First-principles data

compound & symmetry & system & functional & remark & calculated band gap [eV] \\
\hline
ZnInGeAs3 & Cm & under biaxial strain of -3% in the (001) plane & DFT-HSE06 & doubtful & 0.4 \\
In4NPSb2 & P3m1 & keeping the In4NPAs2 lattice & DFT-r2SCAN & - & 0.0 \\
Sr2P2O5 & Immm & - & DFT-r2SCAN & - & 0.2 \\
CsMoSeO6 & P312 & - & PBEsol+DMFT & - & 0.0 \\